{"formula": "MgAuCu2", "sg": "P4/mmm", "case": "neutral Au vacancy, 32-atom cell, from the pure elements", "xc": "HSE06 hybrid DFT", "remark": "doubtful: it includes the strain energy of another functional's geometry", "energy of formation [eV]": 1.35}
{"formula": "hexagonal GaRhLa (101̄0) surface", "sg": "P6̄2m", "case": "d_slab = 18.4 Å", "xc": "HSE06 hybrid DFT", "remark": "doubtful: it includes the strain energy of another functional's geometry", "surface energy [J/m²]": 1.08}